First-principles data

Ir self-diffusion along the coincidence interface of Ir(111) with Ti-terminated TiN(111) (matched at 16:13 surface cells, rotated by 13.9°, TiN strained by 0.8% and 0.8%) was studied in PBEsol (remark: the same calculation in r2SCAN missed its lab check; an idealized interface; metastable, as the host can rebuild around the defect), where its vacancy migration barrier along [-101] (Ir vacancy) equals 2.36 eV and its vacancy migration barrier along [1-21] (Ir vacancy) equals 2.36 eV.